Computed values

According to ωB97X-D3(BJ), the transition state of the gas-phase protolysis Ru(acac)2(CO)2 + H2O2 → Ru(acac)(OOH)(CO)2 + Hacac (singlet path; Hacac: acetylacetone (enol), acac: acetylacetonate) has a H-O distance (forming bond) of 1.11 Å and a H-O Mayer bond order (forming bond) of 0.68.
At the ωB97X-D3(BJ) level, the post-reactive complex in the gas-phase reaction of TaH(CH3O)4 with H2 to give TaH2(CH3O)3 and CH3OH (singlet spin state) shows a H-O distance (bond that the reaction forms) of 0.96 Å and a H-O Mayer bond order (bond that the reaction forms) of 0.94.
At the ωB97X-D3(BJ) level, the gas-phase reaction MoCp2 + Si(OH)(NH2)3 → MoH(OSi(NH2)3)Cp2 (second reactant: a molecular model of a silanol on nitride; surface modeled: silicon nitride) shows a H-O distance (broken bond, in the product) of 2.43 Å, a H-O Mayer bond order (broken bond, in the product) of 0.00, a Mo-H distance (new bond in the product) of 1.65 Å, a Mo-H Mayer bond order (new bond in the product) of 0.82, a Mo-O distance (new bond in the product) of 2.05 Å and a Mo-O Mayer bond order (new bond in the product) of 0.65.
According to ωB97X-D3(BJ), the entrance-channel complex of the gas-phase Ta(CH3O)2(NH2)3 + NH3 → Ta(CH3O)(NH2)4 + CH3OH protolysis (singlet spin state) has a H-O distance (bond that the reaction forms) of 2.37 Å and a H-O Mayer bond order (bond that the reaction forms) of 0.00.
At the ωB97X-D3(BJ) level, the reactant complex of the gas-phase reaction Mo((CH3)3CN)2(N(CH3)2)2 + SiH3OH → Mo((CH3)3CNH)((CH3)3CN)(N(CH3)2)2(OSiH3) (singlet; second reactant: a molecular model of a lone silanol, in its smallest model; surface modeled: silica) shows a H-O distance (bond that the reaction breaks) of 0.99 Å, a H-O Mayer bond order (bond that the reaction breaks) of 0.83, a Mo-O distance (bond that the reaction forms) of 3.72 Å, a Mo-O Mayer bond order (bond that the reaction forms) of 0.05, a H-N distance (bond that the reaction forms) of 3.03 Å and a H-N Mayer bond order (bond that the reaction forms) of 0.00.